DFT results

Ba0.5Pb0.5TiO3/BaTiO3 on BaTiO3(001); a dielectric-dependent hybrid+SOC; hole barrier from Ba₀.₅Pb₀.₅TiO₃ into BaTiO₃: 0.615 eV; calculated Eg(Ba₀.₅Pb₀.₅TiO₃): 2.590 eV; calculated Eg(BaTiO₃): 3.187 eV